Computed values

MoRuSi2 (Pmm2); PBE; density of electronic states g(E) within roughly 0.4 eV on either side of the Fermi level: 0.416 states/eV per atom
HfNbW2C3 (R3m), Mo substituting for Nb, 1 in 4; optB88-vdW; density of electronic states g(E) within roughly 0.4 eV on either side of the Fermi level: 0.341 states/eV per atom
Nb2AlC MAX phase (P63/mmc), W_{Nb}, on 1 of 16 sublattice sites; r2SCAN; density of electronic states g(E) within roughly 0.4 eV on either side of the Fermi level: 0.345 states/eV per atom
NbSi2C3 (P3m1), B_{C} (site 2 of 6), 5.56% B substitution; PBEsol; density of electronic states g(E) within roughly 0.4 eV on either side of the Fermi level: 0.281 states/eV per atom
WMoN2 (P3m1); r2SCAN; density of electronic states g(E) within roughly 0.4 eV on either side of the Fermi level: 0.363 states/eV per atom
InGaSe3 (R3c); LDA; density of electronic states g(E) within roughly 0.4 eV on either side of the Fermi level: 0.069 states/eV per atom
Ti2NbCN2 (Immm), Mo_{Ti}, 25% Mo substitution; PBEsol+SOC; density of electronic states g(E) within roughly 0.4 eV on either side of the Fermi level: 0.400 states/eV per atom
iridium disulfide (Pa-3), Sb_{Ir}, 12.5% Sb substitution; PBEsol; density of electronic states g(E) within roughly 0.4 eV on either side of the Fermi level: 0.589 states/eV per atom
Si5C4Ge (Cm), neutral Si vacancy (next to 2 C), 30-atom cell; PBE+D3(BJ); density of electronic states g(E) within roughly 0.4 eV on either side of the Fermi level: 0.137 states/eV per atom
TaWMo2Se8 (Pmm2), I substituting for Se (next to 1 Mo and 2 W), 1 in 16; rev-vdW-DF2 (remark: doubtful: the average over energy may be far from the value at the Fermi level itself, and can even change the other way); density of electronic states g(E) within roughly 0.4 eV on either side of the Fermi level: 0.324 states/eV per atom
HfZr4N5 (C2/m), O substituting for N (site 1 of 3), 1 in 15; r²SCAN+rVV10; density of electronic states g(E) within roughly 0.4 eV on either side of the Fermi level: 0.321 states/eV per atom
W2Ta2S3Te3Se2 (P3m1); LDA; density of electronic states g(E) within roughly 0.4 eV on either side of the Fermi level: 0.497 states/eV per atom
TaNbN2 (Cm), Hf substituting for Nb (site 1 of 2), 1 in 6; PBE (remark: doubtful); density of electronic states g(E) within roughly 0.4 eV on either side of the Fermi level: 0.198 states/eV per atom
GeSb2Se4 (R-3m), V_{Se}^0 (next to 3 Ge and 3 Se), +1.5% biaxial strain in the (0001) plane of the ordered structure, 28-atom supercell; PBEsol; density of electronic states g(E) within roughly 0.4 eV on either side of the Fermi level: 0.353 states/eV per atom
W3MoSi8 (P2/m), In substituting for Si (site 1 of 4), 6.25% In; r2SCAN (remark: doubtful); density of electronic states g(E) within roughly 0.4 eV on either side of the Fermi level: 0.171 states/eV per atom
K4SbP2 (Cmcm); PBE; density of electronic states g(E) within roughly 0.4 eV on either side of the Fermi level: 0.247 states/eV per atom; formation energy referenced to the Cmcm phases of K4Sb3 and K4P3: 47.45 meV per atom